Computed values

Within r²SCAN, Ca3AsBr3 in Pm-3m is found to have a formation energy of -2.05 eV per atom.